DFT results

Formula	Space group	System	Method	Remark	Result
KNiAsO₄	R3̄	at 300 K	r2SCAN+U	-	lattice thermal conductivity (a) 6.0 W/(m K); lattice thermal conductivity (b) 6.0 W/(m K); lattice thermal conductivity (c) 2.7 W/(m K)
Cu2MoSe4	I-42m	-	r2SCAN+rVV10	-	rms displacement at 298 K (Cu, c) 0.148 Å; rms displacement at 298 K (Cu, perpendicular to c) 0.109 Å; rms displacement at 298 K (Mo, c) 0.110 Å; rms displacement at 298 K (Mo, perpendicular to c) 0.082 Å; rms displacement at 298 K (Se, c) 0.128 Å; rms displacement at 298 K (Se, perpendicular to c) 0.111 Å
Sr₂MgIrO₆	I4/m	-	r2SCAN and HSE06	-	static permittivity 18.2
rhombohedral samarium oxyfluoride	-	mobile electrons	HSE06 hybrid DFT	-	Seebeck coefficient at 300 K (doping 1e+18 per cm³) -650 μV/K; Seebeck coefficient at 300 K (doping 1e+19 per cm³) -452 μV/K; Seebeck coefficient at 300 K (doping 1e+20 per cm³) -254 μV/K; Seebeck coefficient at 300 K (doping 1e+21 per cm³) -70 μV/K
CsCuZrSe₃	Cmcm	-	r2SCAN and r2SCAN+rVV10	-	electronic permittivity 8.53; ionic permittivity 63.8; refractive index 2.92; birefringence 1.050; reflectance below the gap 0.240; electronic polarisability 27.0 Å³ per formula unit
Ba₂SrTi₃O₉	Cmm2	p-type conduction	r2SCAN with spin–orbit coupling	-	Seebeck coefficient at 600 K (doping 1e+18 per cm³) 721 μV/K; Seebeck coefficient at 600 K (doping 1e+19 per cm³) 523 μV/K; Seebeck coefficient at 600 K (doping 1e+20 per cm³) 326 μV/K; Seebeck coefficient at 600 K (doping 1e+21 per cm³) 143 μV/K
CdZn₃S₄	P4̄3m	-	r2SCAN meta-GGA	signs depend on the cell's orientation	second-harmonic coefficient (d14) 11.2 pm/V
CuHg₂AlSe₄	I4̄	-	r2SCAN with spin–orbit coupling	The undoped crystal's own electrons and holes change the coefficient by 10 μV/K or more up to 10¹⁸ per cm³ at 300 K, up to 10¹⁹ at 600 K and up to 10²⁰ at 900 K, and the second set's often at heavier doping and lower temperature too. Those values, of which some even have their sign reversed, hang on the gap, and on giving electrons and holes the same relaxation time. r2SCAN usually makes a gap too narrow. HSE06 gives these bands a gap of 0.82 eV	undoped Seebeck coefficient (300 K) -195 μV/K; undoped Seebeck coefficient (600 K) -113 μV/K; undoped Seebeck coefficient (900 K) -90 μV/K